| compound | symmetry | theory | average electron effective mass [m₀] |
|---|---|---|---|
| Zr2SnGeO8 | I-42m | PBEsol | 0.43 |